Computed values

| Crystal | Space group | Case | Theory | Remark | Result |
|---|---|---|---|---|---|
| (110)-oriented Pd5Ag surface | P4/mmm, No. 123 | film thickness 11.7 Å | r2SCAN meta-GGA | doubtful | density of states within about 0.2 eV of the Fermi level 1.524 states/eV per atom |
| MAX-phase Ta2GaC | - | Au at the Ga position, substituted fraction x = 1/8 | HSE06 hybrid DFT | - | density of states within about 0.4 eV of the Fermi level 0.296 states/eV per atom |
| AgH2SO5 | P-1, No. 2 | neutral Ag vacancy defect (site 2 of 2), supercell of 36 atoms | GGA-PBEsol | doubtful: the cells may be in different spin or electronic states, so their differences needn't come from the stated change | computed widest gap near the Fermi level 3.683 eV |
| (100)-oriented KMnSb surface | P4/nmm, No. 129 | film thickness 4.5 Å | GGA-PBEsol | not the ground state | surface energy 0.4 J/m² |
| Ga3SiCN3 | Pm, No. 6 | neutral Si self-interstitial, 32-atom host supercell, chemical potentials taken from the elemental phases | GGA-PBEsol | - | defect formation energy 8.0 eV |
| Zr4AuGe | P4/mcc, No. 124 | Si at the Ge position, substituted fraction x = 1/4 | PET-MAD-S 1.6 (machine-learned potential) | - | substitution energy -0.1 eV |
| Ba2SrMg | P4/mmm, No. 123 | - | DFT-LDA | - | computed band gap 0.0 eV |
| IrNi2Pd3 | Amm2, No. 38 | - | PET-OMat-S (machine-learned potential) | - | energy of formation 0.1 eV per atom |
| (100)-oriented Ca2MgPt2 surface | Immm, No. 71 | film thickness 4.3 Å | HSEsol | doubtful: it includes the strain energy of another functional's geometry | surface energy 1.0 J/m² |
| (010)-oriented CsBr3 surface | Pnma, No. 62 | film thickness 9.8 Å | HSE06 hybrid DFT | - | computed smallest direct gap 3.430 eV |
| ordered ZnSe0.25Te0.75 | Cm, No. 8 | - | Stillinger-Weber (force field) | - | bulk modulus 65 GPa |
| HgVO3 | P-1, No. 2 | - | EV93 | - | mean electron mass 1.61 electron masses |